1. Al(CH3CH(CH3)O)(N(CH3)2) adsorbed on Al-terminated Al3Ti(110): optB88-vdW//rev-vdW-DF2 (remark: the same calculation in rev-vdW-DF2 missed its lab check) formation energy (reference states: Al(s), CH₄(g), H₂O(g), NH₃(g), H₂(g)) 0.59 eV
2. rock salt AlN with Mg on 25% of the cation sites and Ti on 25% of the cation sites, stress-free, one quasi-random Al24Mg12Ti12N48 cell: HSE06 on r2SCAN+rVV10 geometries (remark: this method missed its lab check) theoretical band gap (counting any defect levels) 1.82 eV
3. clean Mo(110), C atom (in C8H13Pt; bonded to H and 2 C, and to 2 Mo of the surface) of the adsorbed product of the step Pt(MeCp)Me3 → Pt(MeCp)Me2* + Me*, 0.89 nm⁻² coverage: r2SCAN on r2SCAN+rVV10 geometries (remark: the product may have lower forms) ground-state Bader charge of C -0.34 e, q_Bader(C) with the core hole (hole charge included) -1.16 e, increase in the adsorbate's Bader electron population with the core hole (an overestimate of the charge transfer) 0.85
4. amorphous InZnO_x (In/Zn = 1/1), In atom (neighbours O at 2.11, 2.16, 2.20, 2.27 and 2.36 Å; H at 1.96 Å; nearest metal Zn at 3.38 Å; 1.96 Å from the defect) at an O vacancy holding two H (charge +2; as one H on metal and a hydroxyl; the missing O was bonded to 4 In; nearest metals In at 2.0 Å, In at 2.1 Å, In at 2.4 Å, In at 2.6 Å and In at 3.5 Å): r2SCAN ΔSCF (remark: not checked against measurements; a learned potential made the glass; without the cell's charged background, about 0.2 eV higher per unit of positive charge) In 3d binding energy relative to the average for indium in the defect-free film 0.00 eV
5. Ti(C₆H₆)(NH₃)* fragmentation step giving Ti(C₆H₆)* + NH₃* on a TiN(100) slab with an N/Ti mixed termination: harmonic transition-state theory on RPBE//rev-vdW-DF2 (remark: the saddle has no imaginary mode on a rigid slab) log10 kf(200 °C) in s⁻¹ 11.0, log10 kf(300 °C) in s⁻¹ 11.3, log10 kf(400 °C) in s⁻¹ 11.5, log10 of the site-normalized backward rate constant in s⁻¹ at unit coverages, 300 °C 9.0
6. amorphous Si₃N₄ surface with 4.3 NH₂ nm⁻² and 4.3 NH nm⁻², reaction WF6 → WF5* + F* at a full inhibitor layer of acetic acid (bound by AcOH + NH2* → C2H3O2* + NH3; 4.3 per nm²), less one molecule per cell,, cell footprint 1.16 nm², gas pressure set to 10 Pa: transition-state theory on HSE06-D3(BJ)//r2SCAN+rVV10 (remark: not checked against measurements; its edge-sharing tetrahedra may be unusually reactive; one patch of a glass that a learned potential made; the slab has a lower form; with estimated vibrations) Arrhenius activation energy at 400 °C, relative to the adsorbed state 0.68 eV, log10 of the forward rate constant from the adsorbed state (s⁻¹) at 400 °C 7.7, log10 of the reverse rate constant in s⁻¹ at 400 °C 4.7, log10 of the site-normalised forward rate (s⁻¹) at 400 °C, reverse step neglected -0.6
7. amorphous InGaZnO₄ (6.9 OH/nm²), etch step *In + *OH + HF(g) → *In-F + H2O(g) (HF turning OH into H2O, with its F going to In), surface unit cell of 1.16 nm²: HSE06-D3(BJ)//r2SCAN+rVV10 (remark: not checked against measurements; a higher saddle may lie on the way; one patch of a glass that a learned potential made; the saddle covers only a later part of the step; the saddle covers only part of the step; the surface is metastable, as it has a lower form) reverse activation energy from the adsorbed products 0.10 eV
8. interstitial hydrogen in amorphous indium gallium zinc oxide (In:Ga:Zn = 2:2:1), H bound to a pair of In atoms at distances of 1.82 and 2.06 Å, q = -1, no O closer to H than the one at 2.54 Å: r2SCAN meta-GGA (remark: a learned potential made the glass; this method's wavenumbers just missed their lab check) ω_max of H (harmonic) 1458 cm⁻¹, Bader charge of H -0.40 e
9. Pt_3 cluster on monolayer WSe₂, lowest-energy structure found, unreacted with the surface: r2SCAN+rVV10 (remark: this method missed its lab check) cluster binding energy per atom vs. separated adatoms on the surface (positive = bound) 0.80 eV, detachment energy of one atom to an isolated adatom 1.95 eV, formation energy per atom with respect to bulk metal 2.64 eV, E_bind per atom, free-atom reference (positive = stable) 3.47 eV
10. monoclinic HfO2 in P21/c, interstitial As: DD-RSH-CAM (remark: a lower state may be missing; an unsure finite-size correction; this method missed its lab check) charge-state transition level (3+/5+) referenced to the VBM 1.88 eV, charge-state transition level (3+/5+) under the CBM 4.90 eV
11. B₂H₆ adsorbed on the α-quartz SiO₂ (0001) surface (9.7 geminal silanols nm⁻²), molecular adsorbate, areal density 0.70 nm⁻²: r2SCAN+rVV10 (remark: this method missed its lab check) adsorption energy, negative when adsorption is favourable -0.24 eV
12. the aqueous reaction H2O + Ge(OH)2(GeH3)2 → GeH4 + Ge(OH)3(GeH3), undissociated molecules at 1 mol/L in pure water, no explicit solvent: ωB97M-V/C-PCM//B3LYP-D4 (remark: checked against only a few measurements) ΔrG(25 °C) -28.3 kJ mol⁻¹